DFT results

Ta₃Ga₂N (P4₁32, #213) was studied in r2SCAN+rVV10, where its shear modulus G equals 117 GPa and its Young's modulus of elasticity equals 301 GPa.

GaAlN2 (I-42d) was studied in r2SCAN+rVV10, where its shear modulus G equals 121 GPa and its Young's modulus of elasticity equals 304 GPa.

Within r2SCAN meta-GGA, NbSiO4 (Pnma) is found to have a shear modulus G of 77 GPa and a Young's modulus of elasticity of 193 GPa.

Within r2SCAN meta-GGA, Y3As2S (Immm) is found to have a shear modulus G of 59 GPa and a Young's modulus of elasticity of 145 GPa.

Rb3AuSn4 (Pmmn) was studied in r2SCAN meta-GGA, where its shear modulus G equals 8 GPa and its Young's modulus of elasticity equals 21 GPa.

lithium tellurite (C2/c, #15) was studied in r2SCAN+D4, where its shear modulus G equals 21 GPa and its Young's modulus of elasticity equals 50 GPa.

AgRhS₂ (P2₁/m, #11) was studied in r2SCAN meta-GGA, where its shear modulus G equals 25 GPa and its Young's modulus of elasticity equals 70 GPa.

Ca3PdV4(PO4)8 (C2/m) was studied in r2SCAN+U, where its shear modulus G equals 59 GPa and its Young's modulus of elasticity equals 143 GPa.

Within r2SCAN meta-GGA, BaNi₄TlAs₄ (Cmmm, #65) is found to have a shear modulus G of 21 GPa and a Young's modulus of elasticity of 57 GPa.

HgCdSbCl (Pmma, #51) was studied in r2SCAN+rVV10, where its shear modulus G equals 8 GPa and its Young's modulus of elasticity equals 21 GPa.

Within DFT-LDA, Hf4TaN4 (I4/m) is found to have a shear modulus G of 161 GPa and a Young's modulus of elasticity of 404 GPa.

Within r2SCAN meta-GGA, BaMnGaF7 (C2/c) is found to have a shear modulus G of 28 GPa and a Young's modulus of elasticity of 74 GPa.

Zr₅Zn₄ (P6₃/mcm, #193) was studied in r2SCAN meta-GGA, where its shear modulus G equals 47 GPa and its Young's modulus of elasticity equals 122 GPa.

Zr₇N₈ (P1̄, #2) was studied in DFT (PBEsol), where its shear modulus G equals 155 GPa and its Young's modulus of elasticity equals 382 GPa.

Within r2SCAN meta-GGA, M'-lutetium orthotantalate (P2/c, #13) is found to have a shear modulus G of 70 GPa and a Young's modulus of elasticity of 179 GPa.

PbTi₂O₆ (C2/m, #12) was studied in r2SCAN+rVV10, where its shear modulus G equals 67 GPa and its Young's modulus of elasticity equals 176 GPa.